GGA-PBEsol run on OH-terminated α-cristobalite SiO2(101) with 4.9 single Si-OH groups per nm², band of the Si-O stretch of O bonded to Hf and Si (mixed with the Hf-O stretch of O bonded to Hf and Si; O-C stretch of CH3 bonded to O; one mode per cell) at the reacting site before the step O-Hf(OMe)3* + H2O → O-Hf(OH)(OMe)2* + MeOH (earlier: Hf(OMe)4 monomer binds at O-H and loses OMe as MeOH), 1.6 nm² per periodic cell finished: mean bond distance of the stretching bonds = 1.614 Å